First-principles data

formula	symmetry	case	functional	remark	net spin magnetisation per cell [μ_B]	maximum local spin moment [μ_B]
stannite-type Cu2CdSiTe4	-	bromine-for-tellurium substitution, 1 of 16 replaced	r2SCAN meta-GGA	-	1	0.301
Be3ZnTe4	P-43m, cubic	boron-for-beryllium substitution, 8.33% B-doped	HSE06 hybrid DFT	-	1	0.228
YSc6GaN8	Pmm2, orthorhombic	neutral scandium-site vacancy (site 3 of 6), 32-site supercell	DFT (PBEsol)	doubtful: the moment doesn't fit the electron count, so bands are partly filled on this k-mesh	0.590	0.117
RbGaBr6	P1, triclinic	sulfur-for-bromine substitution (site 3 of 6), 1 of 18 replaced	r2SCAN meta-GGA	-	1	0.482